Within r2SCAN+U, CuCr₂(P₂O₇)₂ [P2₁/c, monoclinic] is found to have a Pugh ratio (K/G) of 1.26, a speed of sound (longitudinal) of 6.60 km/s, a transverse speed of sound of 4.10 km/s, an average acoustic velocity of 4.52 km/s, a Debye temperature TD of 581 K and a minimal lattice thermal conductivity (k_min) of 1.5 W/m-K.